First-principles data

We ran DFT-PBE on the (11-20) surface of Si2GeSn [R3m] (4.1 Å film, hydrogen-capped) (remark: doubtful: the reference from which the result counts may be unsound) and found that its surface energy γ relative to the bulk crystal and gas-phase H2 is 0.166 J/m².

When YGa2 (11-20) [#191] (4.2-Å-thick slab) is calculated with DFT-PBE, the electron work function is 4.0 eV.

We ran DFT-r2SCAN on a Ga-on-Hg substitution (Ga_Hg) in potarite (PdHg) [#123] (1 out of 16) and found that its lattice constant a is 3.067 Å, its c lattice constant is 3.724 Å, its average distance from the impurity site to the 12 nearest atoms is 2.846 Å and its per-atom volume change ΔV/V_0 is -0.880 %.

We ran DFT-PBE on neutral Co on the Ni site (Co_Ni) in CoNi3Si8 [#221] (24 atoms per supercell) and found that its D(E) averaged from about 0.4 eV below to about 0.4 eV above E_F is 0.199 states/eV per atom.

When CdTe (110) (11.7-Å-thick slab) is calculated with revPBE (remark: doubtful: it includes the strain energy of another functional's geometry), the surface energy is 0.1 J/m².

We ran DFT-PBE on the (100) surface of TlBiSSe [C2/m] (22.6 Å film) and found that its electron affinity is 3.6 eV.

When the (100) surface of RuPt [Pmn21] (5.4 Å film) is calculated with DFT-PBEsol, the electron work function is 5.0 eV.

When MoSeTe [#11] is calculated with DFT (LDA), the D(E) averaged from about 0.4 eV below to about 0.4 eV above E_F is 0.364 states/eV per atom.